First-principles data

Ga$_{4}$LaY$_{2}$ (Immm, orthorhombic), (112)-oriented surface; r2SCAN; work function 3.67 eV
Cu$_{2}$HgSe$_{2}$SnTe$_{2}$ (C2, monoclinic); r2SCAN+rVV10; density 6.63 g/cm³; energy above competing phases 23 meV/atom; cohesive energy 3.09 eV/atom; states at Fermi level 0.01 per eV per atom
Ca$_{2}$IrLa (Cmcm, orthorhombic), (041)-oriented surface; r2SCAN+rVV10; work function 2.90 eV
BCNa (P6$_{3}$/mmc, hexagonal); HSE06; computed band gap 1.89 eV
CsNa5Te3 (Cmcm); r2SCAN+rVV10; net magnetic moment 0.00 μB/atom
AuO$_{33}$Pb$_{27}$Ti$_{2}$ (P1, triclinic); HSE06; computed band gap 1.70 eV
Fe$_{4}$GaMn (P3m1, trigonal); r2SCAN; net magnetic moment 2.14 μB/atom
Au$_{3}$CsSi$_{2}$ (Pmmn, orthorhombic), (101)-oriented surface; r2SCAN; surface energy 0.56 J/m2
Ag$_{2}$BInSe$_{4}$ (I$\bar{4}$, tetragonal); the study of doping limits (r2SCAN, against HSE06's band edges); n-type doping limit below the conduction-band bottom 0.697 eV
AuBi$_{6}$Pd$_{3}$Sb$_{2}$ (R$\bar{3}$, rhombohedral), (10$\bar{1}$1)-oriented surface; RPBE; adsorption energy of H by RPBE 0.44 eV; adsorption energy of O by RPBE 0.98 eV; adsorption energy of H less that of O by RPBE -0.54 eV
alpha-CTa$_{2}$, (01$\bar{1}$1)-oriented surface, slab: large; RPBE; adsorption energy of H by RPBE -1.238 eV
ErPt$_{5}$ (P6/mmm, hexagonal), (21$\bar{3}$1)-oriented surface; r2SCAN; work function 4.98 eV
NbV (Pm$\bar{3}$m, cubic); r2SCAN; formation energy 0.03 eV/atom
In17WMo3O36 (P1); r2SCAN; largest atomic moment 0.47 μB; magnetisation 0.00 T; lead of parallel spins over the best other order -1 meV per magnetic atom
CrGaNi$_{14}$ (P4/mmm, tetragonal); r2SCAN; volume 10.8 Å³/atom
hexagonal Bi2MnY6 (11-20) surface (P-62m); r2SCAN; adsorption energy of H by r2SCAN -1.07 eV; adsorption energy of S by r2SCAN -4.05 eV; adsorption energy of H less that of S by r2SCAN 2.97 eV
Li2Te2O5 (P21/c); r2SCAN+D4; density 4.70 g/cm³; energy above competing phases -4 meV/atom
NaNiIO6 (P312), (11-22) surface; band alignment (HSE06, as a correction to r2SCAN+U+rVV10); barrier for electrons from InP by HSE06 at the most stable face -1.29 eV; barrier for holes from InP by HSE06 at the most stable face 3.05 eV
Co$_{3}$Ni$_{8}$ (C2/m, monoclinic); r2SCAN; computed band gap 0.00 eV
Bi$_{8}$Cl$_{40}$CsK$_{15}$ (P1, triclinic); HSEsol; volume 27.3 Å³/atom
Ca4Mn3O10 (Pbca); r2SCAN+U; volume 10.8 Å³/atom
HgMg$_{2}$S$_{3}$ (Cmc2$_{1}$, orthorhombic); HSE06; computed least direct gap 3.03 eV; computed band gap with spin-orbit coupling 3.01 eV
Ti4MoC5 (R-3m), dilute Ca solute; r2SCAN; heat of solution of Ca 1.77 eV; heat of solution of Ca at saturation 2.24 eV; change of volume by one atom of Ca 6.6 Å³
B20 RuSi; G0W0 with the Wannier-Mott model (from r2SCAN); energy of the lowest direct exciton by G0W0 and the Bethe-Salpeter equation 0.55 eV
AlFe$_{3}$Mn$_{4}$ (C2/m, monoclinic), (100)-oriented surface; r2SCAN; surface energy 2.03 J/m2
Ni7Ge4 (Cmcm), (130) surface, no spin; r2SCAN; work function 4.96 eV
Sc4In3Al (Im-3m); r2SCAN; bulk modulus 74 GPa
A-site-ordered perovskite Cu$_{3}$LaO$_{12}$Ru$_{4}$; PBEsol; bulk modulus 230 GPa
K2CuP (Cmcm); r2SCAN+rVV10; density 2.82 g/cm³; energy above competing phases -30 meV/atom; cohesive energy 2.81 eV/atom
Ge$_{2}$IrLa$_{2}$ (C2/m, monoclinic); r2SCAN (remark: the magnetic order is undecided); largest atomic moment 0.18 μB; magnetisation 0.00 T; size of the spin polarisation at Fermi level 0.00 %; lead of parallel spins over the best other order -4 meV per magnetic atom
AgP$_{16}$Pt$_{16}$Y$_{15}$ (Fmm2, orthorhombic); r2SCAN; volume 18.9 Å³/atom
CeNiB4 (I4/mmm), (211) surface, no spin; r2SCAN+rVV10; surface energy 2.64 J/m2